* cubic GaAs, Ni_{i} defect, BTE-RTA at 300 K, neutral defect density of 1e20 cm^-3: HSE06 (partly with r2SCAN force constants) + T-matrix and Boltzmann transport (remark: the same calculation in r2SCAN missed its lab check) phonon frequency (below which 50% of the heat is carried) 1.4 THz, phonon mean free path (below which 50% of the heat is carried) 260 nm
* cubic BP, Ge_{B} defect, q = +1, defect density 1×10²⁰ cm⁻³, RTA at 300 K, without phonon-carrier scattering: PBEsol (partly with r2SCAN force constants) + T-matrix and Boltzmann transport (remark: the same calculation in r2SCAN missed its lab check on dopants that give free carriers; from a small supercell, whose images affect the defect strongly) phonon frequency (below which 50% of the heat is carried) 3.3 THz, phonon mean free path (below which 50% of the heat is carried) 370 nm
* alpha-Ga2O3 (R-3c), Na on Ga's site, charge -2, no free-carrier scattering, 1e20 defects/cm³, 300 K, relaxation-time approximation: HSE06 (partly with r2SCAN force constants) + T-matrix and Boltzmann transport (remark: the same calculation in r2SCAN missed its lab check on dopants that give free carriers; the defect's scattering is probably a little low) phonon frequency (below which 50% of the heat is carried) 2.5 THz, phonon mean free path (below which 50% of the heat is carried) 60 nm
* cubic AlAs, vanadium substitutional on aluminum, charge q = 0, 2S = 2, n_def = 1×10²⁰ cm⁻³, T = 300 K, BTE-RTA: r2SCAN + T-matrix and Boltzmann transport (remark: this method missed its lab check; leaves out scattering by the defect's spin or reorientation) phonon frequency (below which 50% of the heat is carried) 2.0 THz, phonon mean free path (below which 50% of the heat is carried) 290 nm
* monoclinic ZrO2, zirconium vacancies, q = -4, defect density 1×10²⁰ cm⁻³, RTA at 300 K, without phonon-carrier scattering: PBEsol (partly with r2SCAN force constants) + T-matrix and Boltzmann transport (remark: the same calculation in r2SCAN missed its lab check on dopants that give free carriers; the defect's scattering is probably a little low; the change in the bonds probably reaches beyond the atoms calculated; the host's anharmonic force constants fit less well than usual; a lower structure may have been missed; this charge state may not be the stable one) phonon frequency (below which 50% of the heat is carried) 2.8 THz, phonon mean free path (below which 50% of the heat is carried) 11 nm
* diamond cubic Si, C_{i} defect, BTE-RTA at 300 K, neutral defect density of 1e20 cm^-3: HSE06 (partly with r2SCAN force constants) + T-matrix and Boltzmann transport (remark: the same calculation in r2SCAN missed its lab check; rough, as its electronic state depends on the k-points; rough, as an atom is too loosely held to be harmonic) phonon frequency (below which 50% of the heat is carried) 1.5 THz, phonon mean free path (below which 50% of the heat is carried) 1100 nm
* wurtzite AlN (P63mc), Fe on Al's site, neutral, 5 unpaired electrons, 1e20 defects/cm³, 300 K, relaxation-time approximation: HSE06 (partly with r2SCAN force constants) + T-matrix and Boltzmann transport (remark: the same calculation in r2SCAN missed its lab check; leaves out scattering by the defect's spin or reorientation) phonon frequency (below which 50% of the heat is carried) 3.6 THz, phonon mean free path (below which 50% of the heat is carried) 490 nm
* cubic InAs (F-43m, cubic), Al_{In} defect, BTE-RTA at 300 K, neutral defect density of 1e20 cm^-3: PBEsol (partly with r2SCAN force constants) + T-matrix and Boltzmann transport (remark: the same calculation in r2SCAN missed its lab check; the host's gap nearly or wholly closes in this functional) phonon frequency (below which 50% of the heat is carried) 0.95 THz, phonon mean free path (below which 50% of the heat is carried) 320 nm
* bixbyite In2O3 (Ia-3, cubic), RTA, 300 K: PBEsol (partly with r2SCAN force constants) + Boltzmann transport (3- and 4-phonon and isotope scattering) phonon frequency (below which 10% of the heat is carried) 0.45 THz, phonon frequency (below which 50% of the heat is carried) 1.5 THz, phonon frequency (below which 90% of the heat is carried) 3.9 THz
* 4H-SiC, Fe_{i} defect, 4H polytype, -2 charge state, defect concentration 1×10²⁰ cm⁻³, free-carrier scattering neglected, RTA at 300 K: PBEsol (partly with r2SCAN force constants) + T-matrix and Boltzmann transport (remark: the same calculation in r2SCAN missed its lab check on dopants that give free carriers; the defect's scattering is probably a little low; from a small supercell, whose images affect the defect strongly) phonon frequency (below which 50% of the heat is carried) 2.6 THz, phonon mean free path (below which 50% of the heat is carried) 1100 nm
* bromellite (BeO), Zn_{Be} defect, BTE-RTA at 300 K, neutral defect density of 1e20 cm^-3: r2SCAN + T-matrix and Boltzmann transport (remark: this method missed its lab check) phonon frequency (below which 50% of the heat is carried) 11 THz, phonon mean free path (below which 50% of the heat is carried) 43 nm
* C (Fd-3m), H on C's site, neutral, 1 unpaired electron, H relaxed off the site, 1e20 defects/cm³, 300 K, relaxation-time approximation: r2SCAN + T-matrix and Boltzmann transport (remark: this method missed its lab check; leaves out scattering by the defect's spin or reorientation) phonon frequency (below which 50% of the heat is carried) 6.1 THz, phonon mean free path (below which 50% of the heat is carried) 1100 nm
* alpha-Al2O3 (R-3c, rhombohedral), Ir_{Al} defect, BTE-RTA at 300 K, neutral defect density of 1e20 cm^-3: HSE06 (partly with r2SCAN force constants) + T-matrix and Boltzmann transport (remark: the same calculation in r2SCAN missed its lab check) phonon frequency (below which 50% of the heat is carried) 4.7 THz, phonon mean free path (below which 50% of the heat is carried) 26 nm
* cubic MgO (magnesium oxide) (Fm-3m, cubic), oxygen vacancies, BTE-RTA at 300 K, neutral defect density of 1e20 cm^-3: HSE06 (partly with r2SCAN force constants) + T-matrix and Boltzmann transport (remark: the same calculation in r2SCAN missed its lab check; the change in the bonds probably reaches beyond the atoms calculated; a lower structure may have been missed; this charge state may not be the stable one) phonon frequency (below which 50% of the heat is carried) 6.2 THz, phonon mean free path (below which 50% of the heat is carried) 41 nm
* ZnInGaO4 (R3m), Na on In's site, ordered model, charge -2, no free-carrier scattering, 1e20 defects/cm³, 300 K, relaxation-time approximation: r2SCAN + T-matrix and Boltzmann transport (remark: this method missed its lab check on dopants that give free carriers; the defect's scattering is probably a little low; the change in the bonds probably reaches beyond the atoms calculated; the real, disordered material conducts heat much less well) phonon frequency (below which 50% of the heat is carried) 1.5 THz, phonon mean free path (below which 50% of the heat is carried) 210 nm
* cubic BN (F-43m, cubic), W_{B} defect, charge 0, 1 unpaired e⁻, defect conc. 1E20/cm³, temp. 300 K, BTE-RTA: PBEsol (partly with r2SCAN force constants) + T-matrix and Boltzmann transport (remark: the same calculation in r2SCAN missed its lab check; leaves out scattering by the defect's spin or reorientation; from a small supercell, whose images affect the defect strongly; the force constants are rough; sensitive to a small gap between the defect's levels) phonon frequency (below which 50% of the heat is carried) 12 THz, phonon mean free path (below which 50% of the heat is carried) 81 nm
* zinc-blende GeSi, Nb_{Ge} defect, ordered model, q = +1, Nb relaxed off-site, without phonon–carrier scattering, n_def = 1×10²⁰ cm⁻³, T = 300 K, BTE-RTA: r2SCAN + T-matrix and Boltzmann transport (remark: this method missed its lab check on dopants that give free carriers; the real, disordered material conducts heat much less well) phonon frequency (below which 50% of the heat is carried) 1.4 THz, phonon mean free path (below which 50% of the heat is carried) 760 nm
* wurtzite ZnO, Ta_{Zn} defect, q = +3, defect density 1×10²⁰ cm⁻³, RTA at 300 K, without phonon-carrier scattering: PBEsol (partly with r2SCAN force constants) + T-matrix and Boltzmann transport (remark: the same calculation in r2SCAN missed its lab check on dopants that give free carriers; the defect's scattering is probably a little low) phonon frequency (below which 50% of the heat is carried) 1.9 THz, phonon mean free path (below which 50% of the heat is carried) 45 nm
* zinc-blende InP, As_{In} defect, BTE-RTA at 300 K, neutral defect density of 1e20 cm^-3: PBEsol (partly with r2SCAN force constants) + T-matrix and Boltzmann transport (remark: the same calculation in r2SCAN missed its lab check; from a small supercell, whose images affect the defect strongly) phonon frequency (below which 50% of the heat is carried) 1.0 THz, phonon mean free path (below which 50% of the heat is carried) 120 nm
* cubic BAs, F_{As} defect, charge q = 0, with off-site relaxation of F, n_def = 1×10²⁰ cm⁻³, T = 300 K, relaxation-time approx.: PBEsol (partly with r2SCAN force constants) + T-matrix and Boltzmann transport (remark: the same calculation in r2SCAN missed its lab check; from a small supercell, whose images affect the defect strongly) phonon frequency (below which 50% of the heat is carried) 1.7 THz, phonon mean free path (below which 50% of the heat is carried) 800 nm
* cubic AlSb (aluminum antimonide) (F-43m, cubic), C_{Al} defect, q = +1, defect density 1×10²⁰ cm⁻³, RTA at 300 K, without phonon-carrier scattering: r2SCAN + T-matrix and Boltzmann transport (remark: this method missed its lab check on dopants that give free carriers; the defect's scattering is probably a little low) phonon frequency (below which 50% of the heat is carried) 1.2 THz, phonon mean free path (below which 50% of the heat is carried) 620 nm
* rutile GeO2, N_{O} defect, q = -1, defect density 1×10²⁰ cm⁻³, RTA at 300 K, without phonon-carrier scattering: PBEsol (partly with r2SCAN force constants) + T-matrix and Boltzmann transport (remark: the same calculation in r2SCAN missed its lab check on dopants that give free carriers; the defect's scattering is probably a little low) phonon frequency (below which 50% of the heat is carried) 3.9 THz, phonon mean free path (below which 50% of the heat is carried) 61 nm